{"formula": "zincblende MgSe", "sg": "F4̄3m, no. 216", "case": "temperature: 300", "xc": "DFT (r2SCAN)", "lattice thermal conductivity along the c axis at 300 K (BTE, r2SCAN) [W/m·K]": 26.88}
{"formula": "orthorhombic N₂O₅Zr₄", "sg": "Fmm2, no. 42", "xc": "hybrid DFT (HSE06)", "calculated min. direct gap [eV]": 4.18}
{"formula": "rhombohedral AlFe₃Ga", "sg": "R3̄m, no. 166", "xc": "DFT (r2SCAN)", "formation energy from the elements [eV per atom]": -0.07}
{"formula": "tetragonal Ga₅PSb₄", "sg": "I4̄, no. 82", "xc": "hybrid DFT (HSE06)", "calculated min. direct gap [eV]": 1.07}
{"formula": "orthorhombic OV", "sg": "Pmmn, no. 59", "xc": "r²SCAN+U", "calculated min. direct gap [eV]": 2.70}
{"formula": "YGeAsO6", "sg": "P312", "case": "temperature: 300", "xc": "DFT (r2SCAN)", "highest principal lattice thermal conductivity (LTC) at 300 K from an r2SCAN phonon BTE calculation [W/m·K]": 16.54, "mean κ_lat at 300 K with no phonon–isotope scattering (r2SCAN phonon BTE) [W/m·K]": 15.01, "four-phonon scattering rate of heat-carrying phonons normalized to their total rate at 300 K (Boltzmann equation, r2SCAN functional) [%]": 2.8, "phonon mean-free-path at a normalised accumulated thermal conductivity of 0.5 at 300 K (Peierls–Boltzmann equation, r²SCAN) [nm]": 41.0, "κL along a at 300 K (BTE, r2SCAN) [W/m·K]": 16.54, "lattice thermal cond. κ_latt ∥ b (T = 300 K, r2SCAN, Boltzmann eq.) [W/m·K]": 16.54}
{"formula": "cubic Al₃Ca₂O₆", "sg": "I4̄3m, no. 217", "xc": "hybrid DFT (HSE06)", "formation energy from the elements [eV per atom]": -3.03}
{"formula": "In2SnSe4", "sg": "P-3m1", "case": "(0001) surface", "xc": "DFT (r2SCAN)", "valence band maximum below the vacuum level [eV]": 4.88}
{"formula": "monoclinic HfO₄Ti", "sg": "P2/c, no. 13", "xc": "DFT (r2SCAN)", "calculated min. direct gap [eV]": 3.64}
{"formula": "Ba5La19Bi3S29", "sg": "P1", "xc": "DFT (r2SCAN)", "magnetic moment [μB per atom]": 0.00}
{"formula": "monoclinic O₄SbSc", "sg": "P2₁/c, no. 14", "xc": "r²SCAN, Reuss's bound at 300 K", "r2SCAN-calculated K_Reuss at 300 K [GPa]": 186.7}
{"formula": "orthorhombic AsHfTa₂", "sg": "Cmcm, no. 63", "xc": "DFT (r2SCAN)", "magnetic moment [μB per atom]": 0.00}